First-principles data

Compound, Space group, System, Theory, Remark, Energy of substitution [eV]
tetragonal ZrVC2, P4/mmm, "P_C defect (next to 4 V and 2 Zr), sublattice concentration 1/16", r2SCAN, doubtful: it includes the strain energy of another functional's geometry, -0.04
rhombohedral Sc3In2N5, R-3m, "Cd_In defect, sublattice concentration 1/6", LDA, -, 1.63
Mo2SSe2Te, P3m1, "As substituting for Te (site 2 of 2), 1 in 6", LDA, doubtful: it includes the strain energy of another functional's geometry, 0.12
monoclinic InGaN2, Cm, "Sn_Ga defect (site 2 of 3), sublattice concentration 1/9", PBE, doubtful: it includes the strain energy of another functional's geometry, 1.44
C15 TaV2, -, "W_Ta defect, sublattice concentration 1/8", PBEsol, -, -0.06
trigonal CdZnSe2, P3m1, "Te_Se defect (next to 3 Cd and 1 Zn), sublattice concentration 1/18", PBE, -, 0.64
rhombohedral Al2PAs, R3m, "Bi_As defect, sublattice concentration 1/13", PBE, doubtful: it includes the strain energy of another functional's geometry, 1.73
monoclinic Ge4Si, C2/m, "As_Ge defect (site 4 of 4), sublattice concentration 1/24", LDA, doubtful, 0.64
trigonal GeSi3C3Sn, P3m1, "Sb_Ge defect, sublattice concentration 1/4", PBE, doubtful, 1.16
NbMoSe3Te, P3m1, "As substituting for Se (site 1 of 3), 1 in 12", LAK, doubtful: it includes the strain energy of another functional's geometry, 1.27
tetragonal SrPd2Ge2, I4/mmm, "La_Sr defect, sublattice concentration 1/5", PBEsol, doubtful: it includes the strain energy of another functional's geometry, -0.47
SnSi7, P3m1, "In substituting for Si (site 1 of 7), 1 in 28", r2SCAN, -, 0.88